With r²SCAN+U, we obtain for Mn6O5F7 in Amm2 a ΔHf of -2.45 eV per atom.

With r²SCAN+U, we obtain for Fe2SiO4 in R-3, #148 a m* of holes parallel to the (001) plane of 36 m₀.

Calculations on CuMn2Se4 in Fd-3m with r²SCAN yield a ΔHf of -0.65 eV per atom.

With HSE, we obtain for LaTaO4 in I4_1/a, #88 a calculated VBM–CBM gap of 6.38 eV.

Calculations on ZnNiTe in R3m, #160 with r²SCAN+rVV10 yield a number of electrons in occupied 5p states per Te atom of 4.5 and a band center ε_5p − EF of occupied Te states of -3.13 eV.

Calculations on ScMg4In5 in P4/mmm with r²SCAN yield a bulk modulus B0 of 52 GPa.

With r²SCAN, we obtain for Tb6Ni2Ga in Immm, #71 a number of electrons in occupied 4p states per Ga atom of 2.5 and a band center ε_4p − EF of occupied Ga states of -1.75 eV.

Calculations on KTh2(PO4)3 in C2/c with r²SCAN yield an elastic constant C46 of 1.9 GPa.

With r²SCAN, we obtain for CeFe4Al8 in I4/mmm a ρλ product along the least favorable axis of 24.7 ×10⁻¹⁶ Ω m² and a current spin polarization of -7 %.

With r²SCAN, we obtain for PrNi2Si2 in I4/mmm, #139 a NN Ni–Si separation of 2.32 Å and a NN Pr–Si separation of 3.14 Å.

Calculations on Hf4NbC5 in R-3m, #166 with r²SCAN yield an ε1 at 633 nm of 5.8 and an imaginary part of the dielectric function at 633 nm of 14.

With r²SCAN+U, we obtain for K3Cr(OH)6 in R-3c an in-plane (ab) electron effective mass of 0.62 m₀ and an electron effective mass along c of 0.53 m₀.

Calculations on Sc2W4Zn3C3 in C2/c with r²SCAN yield a DOS at the Fermi level (SOC included) of 0.43 per eV per atom and a cohesive energy per atom with spin-orbit coupling (SOC) of 5.75 eV per atom.

With r²SCAN, we obtain for Ca2Mg3Zn3Ge3 in P-62m, #189 a Ca 3d projected DOS at the Fermi level (states/eV per Ca atom) of 0.33, a Zn 3d projected DOS at the Fermi level (states/eV per Zn atom) of 0.005, a Ge 4s projected DOS at the Fermi level (states/eV per Ge atom) of 0.007 and a Ge 4p projected DOS at the Fermi level (states/eV per Ge atom) of 0.25.

Calculations on K2Tl3NpS6 in C2/m, #12 with r²SCAN+rVV10 shifted to the HSE06 gap yield a RI (long-wavelength limit) of 2.70, a high-frequency dielectric constant ε∞ of 7.28, an index of refraction at 589 nm of 3.42, an optical birefringence (λ → ∞) of 0.371, a double refraction for 589 nm light of 0.873 and an absorption threshold for vertical transitions at α = 1 μm⁻¹ of 2.17 eV.

With r²SCAN, we obtain for Zr3Zn4Sn2 in C2/m, #12 an average Zr Bader charge of 1.27 e, an average Zn Bader charge of -0.45 e and an average Sn Bader charge of -1.01 e.